Calculated properties

LaIrGa3 [#107] / hybrid DFT (HSE06) / energy of formation -0.76 eV/atom
BiSbNb2O8 [I-4] / SevenNet-0 (machine-learned potential) (remark: doubtful: the cell and its end members may not have kept one structure) / energy of mixing from BiNbO4 and SbNbO4 in the I41/a structure 0.060 meV/atom
Mg5NiO6 [#12] / hybrid DFT (HSE06) / hole mass (harmonic mean over directions) 1.294 m_e / largest spin moment on one atom 1.730 μB
InGaPSb [#156] / PET-MAD-S 1.6 (machine-learned potential) / volume 27.4 Å³/atom
CsBeAs [#12] / DD-RSH-CAM+SOC / calculated band gap 2.60 eV
AgSb [#225] / hybrid DFT (HSE06) / volume 23.7 Å³/atom
Hf2TaSe4Te2 [#156], uniaxial ε_[1-100] = +1%, ε_⊥ = 0 / r²SCAN+D3(BJ)-ATM / density of states within about 0.2 eV of the Fermi level 0.352 states/eV per atom / energy relative to the unstrained cell 0.895 meV/atom / uniaxial stress, positive in tension 1.084 GPa
Al3P2As [I-4m2], +1% biaxial strain in the (110) plane / GW (G₀W₀@PBE) / calculated smallest direct gap 2.567 eV
fluorite-type PtAl2 [#225] / HISS / density of states within about 0.4 eV of the Fermi level 0.336 states/eV per atom
NbTaAl2 [#65] / SevenNet-0 (machine-learned potential) (remark: without LO-TO splitting) / top optical phonon 342 cm-1
AgTlTe [#62] / DFT (PBEsol) (remark: without LO-TO splitting) / top optical phonon 142 cm-1
TiSi2C3 [P3m1] / MS0 / energy of formation -0.12 eV/atom
Sr3TiAl2O9 [#164] / hybrid DFT (HSE06) / calculated band gap 0.00 eV
Au3PS4 [P-43m] / DFT (r2SCAN) / density 7.368 g/cm³ / mean distance to the nearest neighbour 2.247 Å / lattice constant a 5.529 Å / mean distance from the Au site to its 4 nearest neighbours 2.513 Å
BiBr3 [#12], biaxially strained by -0.5% in the (001) plane / rVV10 / calculated band gap 2.45 eV
Al2Ga2SbAs3 [Pmm2] / DFT (r2SCAN) / lowest optical phonon at the zone centre (negative if imaginary) 60.18 cm⁻¹
Mg2SeTe [#166], +0.5% [1-100] uniaxial strain / DFT (r2SCAN) (remark: without LO-TO splitting) / top optical phonon 307 cm-1
BaIn4GeSi2 [P4/mmm] / PET-OMat-S (machine-learned potential) (remark: doubtful: it relaxed to a cell whose proportions differ from the given one's by over 8%) / volume 27.2 Å³/atom
MgHg2ZnTeS3 [#8] / DFT (r2SCAN) / calculated band gap 0.92 eV
TiAu4 [#87], biaxially strained by +2.4% in the (110) plane / DFT (LDA) / volume 16.7 Å³/atom
MoSeTe [#164], lattice fixed to that of ZrSeTe / LDA+SOC (remark: doubtful: so small a gap may close between the k-points) / calculated band gap 0.03 eV
Ta3Ni [#223] / EAM (force field) / shear modulus (Hill average) 39.03 GPa / Young's modulus (Hill average) 107.0 GPa / elastic constant C11 274.8 GPa / elastic constant C12 70.50 GPa / elastic constant C44 17.77 GPa / Poisson's ratio (Hill average) 0.371
Mg2Y3Sn [#164] / r²SCAN+SOC / density of states within about 0.2 eV of the Fermi level 0.604 states/eV per atom
Pt4S7Te [R3m] / DFT (PBEsol) / mean electron mass 0.35 m_e